First-principles data

| formula | space group | case | functional | remark | result |
|---|---|---|---|---|---|
| TaNb2N3 | Imm2 | C substituting for N (site 4 of 4), 1 in 12 | PBEsol | - | DOS near E_F (about ±0.4 eV) 0.245 states/eV per atom |
| Ba2CuO3 | Immm | Y substituting for Ba, 25% Y | SCAN | - | DOS near E_F (about ±0.4 eV) 0.251 states/eV per atom |
| BaAg2Ge2 | I4/mmm | Ga substituting for Ge, 10% Ga | r2SCAN | - | DOS near E_F (about ±0.4 eV) 0.369 states/eV per atom |
| NbPt12Zn3 | P4/mmm | neutral Pt-on-Zn antisite (site 2 of 2), 32-atom cell | r2SCAN-L | - | DOS near E_F (about ±0.4 eV) 0.774 states/eV per atom |
| C15 TbAl2 | - | - | r2SCAN | - | DOS near E_F (about ±0.4 eV) 1.612 states/eV per atom; electron spin polarization in an energy window around E_F -75.03 %; highest spin moment of any atom 6.008 μ_B |
| ScRh6Ga5 | No. 12 | neutral antisite Sc on the Rh sublattice (Sc(Rh)) (next to 7 Ga, 6 Rh and 1 Sc), 36-atom host supercell | r2SCAN | - | DOS near E_F (about ±0.4 eV) 0.377 states/eV per atom |
| Ca3Pd4Al4 | No. 121 | neutral vacant Ca site (Va(Ca)) (site 2 of 2), 33-atom host supercell | r2SCAN | - | DOS near E_F (about ±0.4 eV) 0.461 states/eV per atom |
| Hf2AgCu | No. 99 | neutral vacant Hf site (Va(Hf)) (next to 4 Ag, 2 Cu and 8 Hf), 32-atom host supercell | r2SCAN+SOC | - | DOS near E_F (about ±0.4 eV) 0.575 states/eV per atom |
| Rb2CaAgF6 | No. 123 | - | r2SCAN | - | DOS near E_F (about ±0.4 eV) 0.220 states/eV per atom |
| SrCaIr2Si2 | No. 99 | Co-for-Ir substitution (Co(Ir)), 1 in every 8 substituted | PBEsol | - | DOS near E_F (about ±0.4 eV) 0.501 states/eV per atom |
| NbMoN2 | No. 51 | neutral vacant Mo site (Va(Mo)), 32-atom host supercell | r2SCAN | - | DOS near E_F (about ±0.4 eV) 0.369 states/eV per atom |
| MoCo3Si5 | I-4m2 | - | LDA | - | DOS near E_F (about ±0.4 eV) 0.304 states/eV per atom |
| FeIr7 | No. 139 | - | r2SCAN | - | DOS near E_F (about ±0.4 eV) 0.816 states/eV per atom; highest spin moment of any atom 3.323 μ_B |
| SrCaPd4In2 | P-6m2 | neutral Sr vacancy, 32-atom cell | r2SCAN+SOC | - | DOS near E_F (about ±0.4 eV) 0.434 states/eV per atom |
| Au8Ag3In2 | Cmmm | - | r2SCAN | doubtful | DOS near E_F (about ±0.4 eV) 0.306 states/eV per atom |
| LaTiSb2 | No. 129 | neutral vacant La site (Va(La)), 32-atom host supercell | r2SCAN+SOC | - | DOS near E_F (about ±0.4 eV) 0.736 states/eV per atom |
| Zr4FeCo | No. 97 | Hf-for-Zr substitution (Hf(Zr)), 1 in every 16 substituted | PBEsol | - | DOS near E_F (about ±0.4 eV) 1.082 states/eV per atom |
| La2Rh3AuGa4 | P-4m2 | - | LDA | - | DOS near E_F (about ±0.4 eV) 0.748 states/eV per atom |
| ordered W0.75Mo0.25 | No. 12 | - | rev-vdW-DF2 | - | DOS near E_F (about ±0.4 eV) 0.529 states/eV per atom |
| Pd2Ni12Ge7 | No. 174 | - | r2SCAN+rVV10 | - | DOS near E_F (about ±0.4 eV) 0.411 states/eV per atom |
| Hf3Ta4NbC8 | No. 8 | P-for-C substitution (P(C)) (site 2 of 8), 1 in every 24 substituted | r2SCAN+D3(BJ)-ATM | - | DOS near E_F (about ±0.4 eV) 0.272 states/eV per atom |
| CaCuGa2Sn | No. 5 | - | r2SCAN | - | DOS near E_F (about ±0.4 eV) 0.208 states/eV per atom |
| NbPdGe | P-62m | neutral Ge-on-Pd antisite, 27-atom cell | vdW-DF-C09 | - | DOS near E_F (about ±0.4 eV) 0.650 states/eV per atom |
| theta-TaN | P-6m2 | H substituting for N, 25% H | rev-vdW-DF2 | - | DOS near E_F (about ±0.4 eV) 0.342 states/eV per atom |
| Hf3Ta2NbC6 | P-1 | neutral C vacancy (next to 3 Hf, 2 Nb and 1 Ta), 24-atom cell | OFR2 | - | DOS near E_F (about ±0.4 eV) 0.301 states/eV per atom |
| HfSnS2Te2 | P3m1 | neutral Te-on-Sn antisite (next to 6 Te), 36-atom cell | rev-vdW-DF2 | - | DOS near E_F (about ±0.4 eV) 0.312 states/eV per atom |
| La2CoSi | No. 160 | Ca-for-La substitution (Ca(La)) (site 1 of 2), 1 in every 14 substituted | PBEsol | - | DOS near E_F (about ±0.4 eV) 1.165 states/eV per atom |
| Cs2TaClBr5 | I4mm | Bi substituting for Ta, 1 in 4 | r2SCAN | - | DOS near E_F (about ±0.4 eV) 0.619 states/eV per atom |
| Sr2MgGa3Sn4 | No. 21 | neutral vacant Sn site (Va(Sn)) (site 3 of 3), 30-atom host supercell | HSE06 | - | DOS near E_F (about ±0.4 eV) 0.345 states/eV per atom |
| L12 NbRu3 | Pm-3m | Co substituting for Ru, 4.17% Co | r2SCAN | - | DOS near E_F (about ±0.4 eV) 1.054 states/eV per atom |
| Ti6AuAs2 | No. 157 | neutral vacant Ti site (Va(Ti)) (6-fold site), 27-atom host supercell | r2SCAN+SOC | - | DOS near E_F (about ±0.4 eV) 0.838 states/eV per atom |
| Sc2Rh4Zn2B | No. 139 | - | HISS | - | DOS near E_F (about ±0.4 eV) 0.276 states/eV per atom |